DFT results

| compound | symmetry | method | bulk modulus K [GPa] |
|---|---|---|---|
| monoclinic Co1 Se4 Ti2 | C2/m, monoclinic | DFT-r2SCAN | 71 |
| monoclinic O1 Sc3 Y1 | P2_1/c, monoclinic | DFT-r2SCAN | 68 |